DFT results

We ran optB86b-vdW on TeZn and found that its elastic stiffness c33 is 65.6 GPa, its elastic stiffness c44 is 30.0 GPa and its elastic stiffness c66 is 30.0 GPa. As measured, TeZn (F-43m) has a C44 of 31.2 GPa (300 K).
When goslarite (ZnSO₄·7H₂O) is calculated with RPBE, the elastic stiffness c33 is 17.6 GPa, the elastic stiffness c44 is 7.6 GPa and the elastic stiffness c66 is 13.4 GPa.
When NNaO₂ (Imm2) is calculated with rev-vdW-DF2, the elastic stiffness c33 is 67.1 GPa, the elastic stiffness c44 is 13.5 GPa and the elastic stiffness c66 is 9.3 GPa.
We ran r2SCAN+D4 on dhcp La (P6₃/mmc) and found that its elastic stiffness c33 is 47.1 GPa, its elastic stiffness c44 is 11.6 GPa and its elastic stiffness c66 is 11.4 GPa.